Q: What does PBEsol on HSE06 geometries give for a pair made of Zn-site Al and an O self-interstitial in InGaZnO4 in P2/m, no. 10 (Ga and Zn ordered in rows, charge 0, spin 1/2, about C1 symmetry, nucleus: O with 1 Al at 1.82 Å, 1 Ga at 1.82 Å, 1 O at 2.05 Å and 1 Zn at 2.24 Å, part of the defect, 2.05 Å from the atom with the most spin) (remark: this charge is never the stable one; the sign means little, as η is near 1)?
A: The ¹⁷O quadrupole coupling constant is -4.92 MHz.

Q: What does harmonic transition-state theory on RPBE//rev-vdW-DF2 give for the loss of the acac ligand from Al(acac)I2* yielding AlI2* + acac* on the Al/Co termination of CoAl(110) (acac: acetylacetonate) (remark: an adsorbate has partly split; the program warned about an electronic state; the barrier may be far too high, as the path may not begin at the reactant's lowest pose)?
A: The log10(k_f/s⁻¹) at 200 °C is -13.3, the log10(k_f/s⁻¹) at 300 °C is -9.0 and the log10(k_f/s⁻¹) at 400 °C is -6.0.

Q: What does harmonic transition-state theory on r²SCAN+rVV10//rev-vdW-DF2 give for the reaction Al(CH3CH(CH2)CH3)2(dmap)* → Al(CH3CH(CH2)CH3)(dmap)* + CH3CH(CH2)CH3* on Al/Ni-terminated NiAl(110) (dmap: 1-dimethylamino-2-propoxide) (remark: the same calculation in rev-vdW-DF2 missed its lab check on barriers)?
A: The log10(k_f/s⁻¹) at 200 °C is 7.5, the log10(k_f/s⁻¹) at 300 °C is 8.3, the log10(k_f/s⁻¹) at 400 °C is 8.9, the 300 °C reverse rate constant per site at unit coverages, log10(k/s⁻¹) is 5.9 and the log10 of the reaction probability per incident gas molecule at 300 °C is 0.0.

Q: What does ωB97M-V//ωB97X-D3(BJ) give for the gas-phase dissociative electron attachment e⁻ + InMe3(NH3) → InMe2(NH3) + CH3⁻ (remark: not checked against measurements)?
A: The thermodynamic energy threshold E_thr at 0 K is 2.81 eV.

Task: estimate the scalar-relativistic r²SCAN result for an isolated pair of neutral He and Fe atoms (lowest electronic state found, positive if the Fe end is positive).
Answer: electric dipole moment μ(r = 0.6 Å) 2.13 D, electric dipole moment μ(r = 0.7 Å) 1.97 D, electric dipole moment μ(r = 0.8 Å) 1.63 D, electric dipole moment μ(r = 0.9 Å) 1.11 D, electric dipole moment μ(r = 1 Å) 0.42 D and electric dipole moment μ(r = 1.1 Å) -0.33 D

Task: estimate the HSE06 on r²SCAN geometries result for an O atom (bonded to 3 In and 1 Zn; 3.71 Å from the defect) at an O vacancy (charge 0; the missing O was bonded to 4 In; nearest metals In at 1.7 Å, In at 2.2 Å, In at 2.3 Å, In at 2.6 Å and Zn at 3.1 Å) in amorphous In-Zn mixed oxide with a molar In-to-Zn ratio of 1:1 (remark: such values missed their lab check; a learned potential made the glass; includes a lasting rearrangement of the glass).
Answer: nuclear quadrupole coupling constant C_Q of ¹⁷O -1.80 MHz

Q: What does HSE06 on r²SCAN+rVV10 geometries give for antipolar orthorhombic (Pbca) HfO2 doped with 18.8 cat.% Al, charge-compensated by oxygen vacancies on 4.69% of the O sites (fully relaxed, single Hf26Al6O61 SQS) (remark: not checked against measurements; the polar phase is strongly distorted)?
A: The top of the occupied states relative to that of the polar Pca2_1 phase, anion-aligned is -0.06 eV and the CBM relative to the polar Pca21 phase's CBM, anion-aligned is 0.12 eV.

Q: What does RPBE//rev-vdW-DF2 give for H atom transfer from adsorbed CH3NH to the Si-terminated Mo3Si(110) surface, leaving CH2NH*?
A: The forward activation barrier from the adsorbed reactant is 1.21 eV.

Task: estimate the r²SCAN+rVV10 on rev-vdW-DF2 geometries result for an ordered monolayer of the phosphonic acid C11H25O4P (R-PO(OH)2 → RPO3H* + ½ H2, R = 11-hydroxyundecyl) on bare W(110) surface (coverage 4.72 molecules nm⁻², 1 per surface cell) (remark: this kind of calculation missed its lab check; such changes were mostly too negative).
Answer: work function difference (coated minus uncoated) -4.11 eV

Q: What does r2SCAN give for a free-standing (111) slab, 0.62 nm thick, of NiSi2 in Fm-3m, no. 225 (6 atomic layers, Si termination top and bottom, bulk-truncated d_12(Si–Ni) = 0.78 Å, ordered F adatoms (8 nm⁻²) on the top face only, 300 K, I ∥ [10-1], site-projected within atomic spheres)?
A: The relative contribution of adsorbed fluorine to the ballistic conductance is 3.3 %, the G_layer/G_total (ballistic, layer 1 from the top, Si) is 8.4 %, the G_layer/G_total (ballistic, layer 2 from the top, Ni) is 33.1 %, the G_layer/G_total (ballistic, layer 3 from the top, Si) is 7.2 %, the G_layer/G_total (ballistic, layer 4 from the top, Si) is 7.8 % and the G_layer/G_total (ballistic, layer 5 from the top, Ni) is 30.0 %.

Q: What does r²SCAN+rVV10 give for a polar o-phase (Pca21) Hf0.5Zr0.5O2 (001) film with 3 layers of metal ions and vacuum on both sides (adsorbed OH⁻/H⁺ pairs at 1 per 26 Å² (anion on the positive face, cation on the negative), alternately stacked Hf and Zr planes, polar direction parallel to c) (remark: the same calculation in HSE06 missed its lab check; sensitive to the arrangement of H; the k-mesh can miss a band edge)?
A: The bulk-referenced ionization potential of the positively polarized surface is 6.96 eV and the ionisation energy from the bulk band edge (polarisation's negative face) is 7.24 eV.

Q: What does r²SCAN ΔSCF on r²SCAN+rVV10 geometries give for a Hf atom (in C4H12HfN2; bonded to 2 N, and to 4 O of the surface) of the adsorbed product of the step O-H* + O-Hf(NMe2)3* → (O)2Hf(NMe2)2* + HNMe2 (earlier: Hf(NMe2)4 binds at O-H and loses NMe2 as HNMe2) on hydroxylated monoclinic HfO2(-111) surface (2.3 terminal OH/nm², 2.3 bridging OH/nm²) (at a coverage of 0.76/nm²) (remark: not checked against measurements; the product may have lower forms; less sure for a transition metal in a compound)?
A: The Hf 4f7/2 binding energy shift relative to Hf bonded to 4 N in gas-phase Hf(NMe2)4 is 0.14 eV, the initial-state part of the Hf 4f7/2 shift (relative to Hf bonded to 4 N in gaseous Hf(NMe2)4) is 0.95 eV and the final-state (screening) part of the Hf 4f7/2 shift (relative to Hf bonded to 4 N in gaseous Hf(NMe2)4) is -0.81 eV.

Task: estimate the DD-PBE0 on HSE06 geometries result for Zn-site Cr in ZnO (q = +2, S = 1, approx. C3v).
Answer: summed spin population Σρ(Cr) 1.88 electrons, summed spin population Σρ(O) 0.09 electrons and summed spin population Σρ(Zn) 0.04 electrons

Q: What does B2GP-PLYP-D3(BJ)//ωB97X-D3(BJ) give for the gas-phase dissociative electron attachment e⁻ + MoClBr3 → MoBr3⁻ + Cl (remark: not checked against measurements)?
A: The thermodynamic energy threshold E_thr at 0 K is 1.00 eV.

Task: estimate the r²SCAN+rVV10 result for pseudomorphic Os on monolayer h-BN (1 atomic layer).
Answer: surface work function 5.98 eV, shortest distance between the first layer and substrate N atoms 3.61 Å, average Bader charge of the first-layer atoms 0.00 e, magnitude of the Hirshfeld spin moment per top-layer atom 0.61 μ_B and d-band center of the top layer relative to the Fermi level -1.68 eV

Q: What does r²SCAN ΔSCF on r²SCAN+rVV10 geometries give for an N atom (in C2H6N; bonded to 2 C, and to C of the surface) of reacted Sn(NMe2)4 (split into C7H21N3Sn (with CH3 from the slab, with no bond to the surface) and C2H6N (on Si)) on α-cristobalite SiO2(101) with a surface Si–CH3 density of 4.9 nm⁻² (at a coverage of 0.61/nm²) (remark: its lab check passed, but had no case like this; other products may be lower)?
A: The N 1s XPS binding energy referred to the vacuum level of the surface before adsorption and calibrated to a single measured peak is 404.85 eV.

Q: What does HSE06 give for substitutional Mg in Si (charge-state-specific ground-state geometry)?
A: The charge-state -2 relaxation volume, Fermi level pinned to the valence band edge is 10.7 Å³, the defect relaxation volume in charge state -2 at E_F = E_CBM is 16.4 Å³, the linear strain dependence of the formation energy under in-plane biaxial tension on (001), defect charge -2, Fermi level pinned at the valence band edge is -83 meV/% and the strain coefficient of the formation energy for uniaxial stress along [110], tension positive, charge state q = -2, E_F = VBM is -39 meV/%.

Task: estimate the PBEsol on rescaled r²SCAN geometries result for an additional Cl atom in a-Ta36Si14N50 (average over simulation cells, lowest-energy site half occupied, in equilibrium with Cl2 treated as an ideal gas) (remark: not checked against measurements; a most stable site has a host atom moved to another place, and a lower one may have been missed; the glass itself settled at a site, which makes this unsure; a learned potential made the glass).
Answer: log10 gas pressure (bar, 25 °C) -27.0, log10 gas pressure (bar, 100 °C) -19.7 and log10 gas pressure (bar, 400 °C) -7.0

Task: estimate the binary-encounter-Bethe (BEB) theory on Hartree-Fock orbitals with an ωB97M-V threshold result for gaseous CHFClBr (name: bromochlorofluoromethane) (remark: not checked against measurements).
Answer: total cross section for ionization by electron impact at 100 eV 9.24 Å², total cross section for ionization by electron impact at 200 eV 7.43 Å², total cross section for ionization by electron impact at 500 eV 4.41 Å² and total cross section for ionization by electron impact at 1000 eV 2.69 Å²

Q: What does HSE06 on r²SCAN geometries give for InAs (F-43m) with Ge replacing 3.12% of the As atoms (5.6×10²⁰ cm⁻³) (ordered neutral dopants, r2SCAN+rVV10 lattice parameters of the pristine host, spin-orbit coupling neglected) (remark: not checked against measurements)?
A: The VBM shift upon doping, with host-core alignment is 0.130 eV, the spectral weight P_Km(k) of the valence band edge state is 94 %, the Ge character of the VBM is 6.5 %, the host-core-aligned shift of the conduction band minimum (CBM) with doping is 0.077 eV, the band-unfolding weight of the CBM state is 99 % and the percentage contribution of germanium to the conduction band minimum (CBM) is 1.5 %.

Task: estimate the scalar-relativistic LDA result for a pair of neutral Al and La atoms in vacuum (classical trajectories on the repulsive branch of the lowest potential curve found, at the stated c.m. energy) (remark: not checked against measurements).
Answer: MTCS at 100 eV 4.43 Å², MTCS at 300 eV 2.46 Å², MTCS at 1000 eV 1.22 Å² and MTCS at 3000 eV 0.579 Å²

Q: What does PBE0-D4//rev-vdW-DF2 give for gaseous TaC13H31O5 in the saturated vapor over solid Ta2(OiPr)8(OMe)2 (P-1 phase, molecular solid, 1 formula unit in each primitive cell) (remark: the same calculation in rev-vdW-DF2 missed its lab check on differences between like compounds; melting and decomposition are ignored; this method overstates metal-organics' vapor pressures, on average over tenfold; a very soft mode may overstate the entropy and pressure)?
A: The mole fraction in the saturated vapor at a total pressure of 1 Torr is 0.68.

Q: What does r2SCAN give for ZrO2 (polar orthorhombic, Pca2_1) co-doped with Gd on 6.25% and Ge on 3.12% of cation sites, with charge-compensating vacancies on 1.56% of the O sublattice (no applied stress, one quasirandom Zr29Gd2GeO63 supercell, single-domain homogeneous reversal, Pbcm-mediated, O crossing from one side of the cation planes to the other) (remark: not checked against measurements)?
A: The ferroelectric switching energy barrier is 135.6 meV per formula unit, the energy difference between the reversed and initial states at fixed dopant positions is 9.5 meV per formula unit and the ferroelectric polarization P_s along c, half of the total reversal 2P_s is 71.3 μC/cm2.

Q: What does r2SCAN give for an O atom (bonded to 2 In and 1 Ga; 2.83 Å from the defect) at an O vacancy holding one H (charge +1; as H on metal; the missing O was bonded to 3 In and 1 Zn; nearest metals In at 1.9 Å, In at 2.5 Å, Zn at 2.6 Å, In at 2.7 Å and In at 3.3 Å) in amorphous InGaZnO_x (In/Ga/Zn molar ratio 2/1/1) (remark: not checked against measurements; a learned potential made the glass; includes a lasting rearrangement of the glass; without the cell's charged background, about 0.2 eV higher per unit of positive charge; with the core hole its sign may differ)?
A: The ΔE_B(O 1s, initial state) with respect to the pristine-film O average is -0.14 eV and the O 1s binding energy shift in the initial-state approximation, relative to the same atom without the defect is 0.05 eV.